{"compound": "orthorhombic Cu3Co4Ni5", "space_group": "Pmm2, no. 25", "system": "pressure: 5 GPa", "method": "PBEsol", "calculated bandgap energy [eV]": 0.00}
{"compound": "tetragonal Mn5Ir4", "space_group": "I4/mmm, no. 139", "system": "pressure: 3 GPa", "method": "HSE12s", "remark": "not the ground state", "calculated bandgap energy [eV]": 0.00}